First-principles data

crystal  system  theory  remark  calculated average in-gap impurity band energy relative to the VBM [eV]  calculated E_min − E_VBM for the impurity band in the gap [eV]  calculated highest energy of the in-gap dopant band relative to the VB edge [eV]  in-gap impurity band (IB) occupancy [%]  Cd contribution to the impurity band in the band gap [%]  contribution from the neighbours of Cd to the impurity band in the band gap [%]
Fd-3m silicon host with cadmium impurities at 3.12% occupancy of the Si site (1.5×10²¹ cm⁻³)  periodic array of neutral dopants, at the undoped r2SCAN lattice, no spin-orbit coupling  r2SCAN  not checked against measurements; its carriers are neither clearly free nor bound; the valence band edge is ill-defined  0.19  -0.09  0.58  39  17  31